DFT results

## InGaZnO4 in the amorphous phase, O atom (bonded to 1 In, 2 Ga and 1 Zn; 3.15 Å from the defect) at an O vacancy (charge 0; the missing O was bonded to 1 In, 1 Ga and 2 Zn; nearest metals Zn at 1.5 Å, Ga at 2.0 Å, Zn at 2.3 Å, In at 2.9 Å and Ga at 3.3 Å)
r²SCAN results
remark: such values missed their lab check; a learned potential made the glass
¹⁷O C_Q: 1.24 MHz
η (EFG): 0.74